HgTe in P3$_2$21, (10$\bar{1}$0) surface, 17.8 Å film by WC (remark: doubtful: it includes the strain energy of another functional's geometry) -> surface formation energy 0.37 J/m²